Calculated properties

Task: estimate the r²SCAN result for sulfur substituted for titanium at the (113) twin boundary in C54-structured TiSi<sub>2</sub> (one solute atom per 0.72 nm², with a the shortest axis and c the longest) (remark: not checked against measurements; the solute relaxes over 1 Å off that site).
Answer: minimum segregation energy over all sites, relative to a substitutional site in bulk TiSi<sub>2</sub> (negative if bound) -2.29 eV